Calculated properties

NaBaAlWO6 in P63mc; DFT-r2SCAN; net spin moment 0.00 μB/atom
Mg3ScN3 in R-3; DFT-r2SCAN; net spin moment 0.00 μB/atom
Mo8O21 in C2; r2SCAN+U; net spin moment 0.00 μB/atom
ordered FrSr0.5Ca0.5Bi in Pmc21; r2SCAN+rVV10; net spin moment 0.00 μB/atom
CaIr2O5 in P21/m; DFT-r2SCAN (remark: the magnetic order is undecided); net spin moment 0.00 μB/atom
PdTiO4 in Pmn21; r2SCANh; net spin moment 0.00 μB/atom
GaNbO2 in P-6m2; DFT-r2SCAN; net spin moment 0.00 μB/atom
Cs7(CN)I6 in R3; DFT-r2SCAN; net spin moment 0.00 μB/atom
CrHfO5 in Pnnm; r2SCAN+rVV10; net spin moment 0.00 μB/atom
Ru2AgGe in Amm2; DFT-r2SCAN (remark: the magnetic order is undecided); net spin moment 0.01 μB/atom
phosphorus(V) chloride (PCl5) in P4/nmm; r2SCAN+rVV10; net spin moment 0.00 μB/atom
Al6TeO12 in R-3; DFT-HSE06; net spin moment 0.00 μB/atom